DFT results

Calculations on trigonal Cd$_{3}$Hg$_{2}$ZnS$_{6}$ [P3m1] with Stillinger-Weber (force field) (remark: without LO-TO splitting) yield a top zone-centre optical mode of 441 cm^-1. Calculations on AuNbS3 [P21/m] with HSE12 yield a calculated E$_{g}$ of 0.8 eV. With DFT (r2SCAN), we obtain for monoclinic In$_{5}$BP$_{6}$ [C2/m] (at 15 gigapascals) a calculated E$_{g}$ of 0.0 eV. Calculations on monoclinic lanthanum pyrosilicate (La$_{2}$Si$_{2}$O$_{7}$) [C2/m] with DFT-PBEsol yield a formation energy from the elements of -3.3 eV/atom. With revPBE0, we obtain for hexagonal BaBi [P6$_{3}$/mmc] an average volume per atom of 46 Å³/atom. With DFT (r2SCAN), we obtain for WAg5Zn4 [P4/mmm] a mean density of states in a window of roughly ±0.2 eV centred on E$_{F}$ of 0.349 states/eV per atom. With DFT (r2SCAN), we obtain for Nb7Mo [P4/mmm] (-0.75% biaxial strain in the (110) plane) an average volume per atom of 18 Å³/atom. Calculations on tetragonal Fe$_{6}$GaGe [P4/mmm] ((001) plane strained biaxially by -1.5%) with rSCAN yield a magnetization M of 1.8 μB/atom. With GLLB-SC, we obtain for CdGeCl6 [R-3] an average electron effective mass of 0.56 m0. Calculations on orthorhombic TaW$_{2}$Sn [Ama2] with DFT (r2SCAN) yield a lattice parameter a of 5.168 Å, a lattice constant b of 7.311 Å, a lattice constant c of 7.303 Å, a mass per unit volume of 16.07 g/cc and a mean nearest-neighbour (NN) spacing of 2.655 Å. Calculations on rhombohedral InAlZnO$_{4}$ [R3m] with DFT-PBEsol yield an average volume per atom of 11 Å³/atom. Calculations on orthorhombic Sc$_{4}$TiSe$_{3}$ [Cmmm] with PET-OMat-S (machine-learned potential) (remark: not the ground state) yield a frequency of the lowest Γ-point optical mode (negative values denote imaginary frequencies) of 44.17 cm^-1. Calculations on monoclinic Ru$_{2}$Ta$_{2}$C$_{3}$ [C2/m] with DFT-PBEsol yield a formation energy from the elements of -0.2 eV/atom. With DFT (LDA), we obtain for cubic palladium (Pd) [Fm-3m] a mean density of states in a window of roughly ±0.2 eV centred on E$_{F}$ of 2.148 states/eV per atom and an average Fermi velocity of 3.093 10⁵ m/s. Calculations on URh₂Ga₂ [Fmmm] with hybrid DFT (HSE06) yield a mean density of states in a window of roughly ±0.4 eV centred on E$_{F}$ of 0.427 states/eV per atom and a maximum local spin moment of 2.609 μ_B. With r2SCAN+D3(BJ), we obtain for monoclinic C$_{3}$H$_{9}$ISn [P2$_{1}$/m] (remark: doubtful) a lattice constant b of 8.272 Å, a lattice constant c of 6.897 Å and a longest center-to-vertex distance in the I coordination polyhedron of 3.454 Å.